DFT results

We ran DFT (r2SCAN) on Ti4CN3 in R-3m and found that its second-highest principal plasma energy divided by the highest is 1, its integrated solar absorptance A_sol of an optically flat surface is 36 %, its light transmittance τv of a layer of thickness 10 nm under daylight illumination is 61 %, its quasi-static Q_LSPR (−ε1/ε2) at 800 nm is 3.64, its reflectance at 800 nm is 87 % and its ΔR between polarizations at 800 nm is 0 points.
When the Mn-Ni-Zn compound MnNi4Zn3 in R-3m is calculated with DFT (r2SCAN), the second-highest principal plasma energy divided by the highest is 1, the integrated solar absorptance A_sol of an optically flat surface is 38 %, the light transmittance τv of a layer of thickness 10 nm under daylight illumination is 30 %, the quasi-static Q_LSPR (−ε1/ε2) at 633 nm is 0.28, the reflectance at 633 nm is 57 % and the ΔR between polarizations at 633 nm is 6 points.